DFT results

crystal	space group	case	method	remark	result	lab value
Sn3ZnO4	Amm2	sheet, 3 layers	HISS	doubtful	electron affinity χ 2.30 eV	-
Ca2SnO4	#55	substitutional sodium on the calcium site, substitution level 1/8	DFT-HSE06	-	theoretical largest energy gap near the Fermi level 3.912 eV; theoretical HOMO-LUMO gap 0.176 eV; total spin magnetic moment of the cell 1 μB; highest spin moment of any atom 0.316 μB	undoped Ca2SnO4 (Pbam): band gap = 5.05 eV
Sc3SeS2	#71	(001) facet, 11.1 Å thick film	DFT-r2SCAN	-	density of states within about 0.2 eV of the Fermi energy 0.556 states/eV per atom	-
FrLuS2	#166	(11-20) facet, 6.0 Å thick film	DFT-r2SCAN	-	surface energy σ 0.62 J m-2	-
Ni2PTe2	#194	-	PBEsol+DMFT	-	largest persistent d-electron local moment in the paramagnet 0.044 μB; maximum equal-time d-shell moment 1.014 μB; QP mass enhancement 1.136	-
Nb5Ir4Rh	#123	(101) facet, 8.4 Å thick film	optB88-vdW	doubtful: it includes the strain energy of another functional's geometry	surface energy σ 2.96 J m-2	-
TiSSe	-	substitutional chlorine on the sulfur site in a sheet, substitution level 1/12	DFT-PBEsol	-	theoretical HOMO-LUMO gap 0.000 eV	-
CuIn2AsS2	#119	-	DFT-r2SCAN	-	unit cell dimension a 4.102 Å; cell length c 16.80 Å; theoretical density 5.079 g/cm^3; mean nearest-neighbor separation 2.446 Å; separation of the closest pair of atoms 2.344 Å	-
Sr2Ca4SeTe5	#12	-	DFT-HSE06	-	energy of mixing ΔE_mix (reference states: Sr6SeTe5 and Ca6SeTe5, both in space group C2/m) 8.864 meV atom⁻¹	-
Ti2NiPd3Si2Ge2	#5	-	DFT-PBEsol	-	enthalpy of formation -0.52 eV/atom	-
MgCdPt4Ga2	#65	-	PET-MAD-S 1.6 (machine-learned potential)	-	volume 15.5 Å³/atom	-
TlCoBiCl6	#149	(11-20) facet, 10.0 Å thick film	HISS	-	highest spin moment of any atom 2.752 μB	-